DFT results

DFT (PBEsol) gives PtAu₃(110) surface in Pmmm (slab thickness = 9.3 Å) a near-Fermi-level density of states (DOS, window half-width ≈ 0.2 eV) of 0.443 states/eV per atom.
DFT (PBEsol) predicts that the (100) surface of W2IrRh in I4/mmm (7.7 Å film) has a near-Fermi-level density of states (DOS, window half-width ≈ 0.2 eV) of 0.956 states/eV per atom.
WC predicts that a thin (001)-oriented layer of Mg₄Y₃Cu₂ (≈8-Å-thick layer with the outermost Y substituted by Lu, indices in the ordered crystal's lattice basis) (remark: doubtful) has a near-Fermi-level density of states (DOS, window half-width ≈ 0.2 eV) of 0.738 states/eV per atom.
r2SCAN+rVV10 gives TaNi₃ in P6₃/mmc a near-Fermi-level density of states (DOS, window half-width ≈ 0.2 eV) of 0.484 states/eV per atom.
rev-vdW-DF2 gives YTiNbIr₂(100) surface in I4̄m2 (slab thickness = 6.5 Å) a near-Fermi-level density of states (DOS, window half-width ≈ 0.2 eV) of 1.090 states/eV per atom.
r2SCAN meta-GGA predicts that a (110) film of WMoGe4 (about 9 Å thick) has a near-Fermi-level density of states (DOS, window half-width ≈ 0.2 eV) of 0.565 states/eV per atom.
HISS predicts that Sc₃CuO in Cmcm has a near-Fermi-level density of states (DOS, window half-width ≈ 0.2 eV) of 0.644 states/eV per atom.
HISS predicts that the (100) surface of PdNi4 in I4/mmm (8.9 Å film) (remark: doubtful: the cells may be in different spin or electronic states, so their differences needn't come from the stated change) has a near-Fermi-level density of states (DOS, window half-width ≈ 0.2 eV) of 0.226 states/eV per atom, a spin polarisation near the Fermi level of -1.34 % and a maximum spin magnetic moment on a single atom of 1.015 μB.